At the DFT-PBEsol level, randomly distributed N interstitials in tetragonal CuAl$_2$ (No. 140) (N$_{defects}$/N$_{sites}$ = 11.9/100) (remark: a cell changed shape, which a film might not allow) shows a density of states at the Fermi level of 0.27 states/(eV atom).

According to LDA on PBEsol geometries, Al lattice sites left vacant at random in tetragonal Al$_3$Nb (No. 139) (D0₂₂ structure, 12.0 defects per 100 lattice sites, i.e. 16% of the Al sublattice) (remark: the lattice partly rebuilt itself on relaxing; a cell changed shape, which a film might not allow; not fully relaxed) has a density of states at the Fermi level of 0.51 states/(eV atom).

At the r2SCAN on PBEsol geometries level, randomly placed interstitial N atoms in Al (Fm-3m) (12.0 per 100 lattice sites) shows a density of states at the Fermi level of 0.32 states/(eV atom).

At the PBEsol + non-self-consistent spin-orbit coupling on rescaled r2SCAN geometries level, a free-standing 0.89 nm thick (111) film of Ir (Fm-3m) (4 atomic layers) shows a density of states at the Fermi level of 0.909 states/(eV atom).

According to LDA on PBEsol geometries, randomly placed H atoms on N sites in W2N (I41/amd) (3.1 per 100 lattice sites, or 9% of the N sites) has a density of states at the Fermi level of 0.50 states/(eV atom).

According to DFT-PBEsol, randomly distributed substitutional Si on Hf sites in orthorhombic HfSi$_2$ (No. 63) (c = 5.9/100 per lattice site, or 18% relative to Hf sites only) (remark: many defects may have changed form on relaxing) has a density of states at the Fermi level of 0.23 states/(eV atom).

According to r2SCAN on PBEsol geometries, randomly distributed substitutional Al on Mo sites in cubic Mo$_3$Al (No. 223) (c = 12.0/100 per lattice site, or 16% relative to Mo sites only) has a density of states at the Fermi level of 0.51 states/(eV atom).

At the r2SCAN on PBEsol geometries level, randomly distributed substitutional Cu on Al sites in cubic RhAl (No. 221) (c = 11.8/100 per lattice site, or 24% relative to Al sites only) shows a density of states at the Fermi level of 0.32 states/(eV atom).

At the r2SCAN on PBEsol geometries level, amorphous Ru80Al20 (melt-quenched) (remark: one sample is partly crystalline; a learned potential made the glass) shows a N(E$_F$) of 0.84 states/(eV atom).

According to RPBE on rescaled r2SCAN geometries, a freestanding (110) thin film (t = 1.35 nm) of cubic Rh (No. 225) (thickness of 10 atomic planes) (remark: functionals differ widely on its moments) has a density of states at the Fermi level of 1.56 states/(eV atom).

At the DFT-r2SCAN level, a free-standing 0.62 nm thick (110) film of RuSi (Pm-3m) (3 atomic layers) shows a density of states at the Fermi level of 0.443 states/(eV atom).

According to r2SCAN on PBEsol geometries, randomly placed Ni atoms on Al sites in Ni2Al3 (P-3m1) (12.0 per 100 lattice sites, or 20% of the Al sites) has a density of states at the Fermi level of 0.52 states/(eV atom).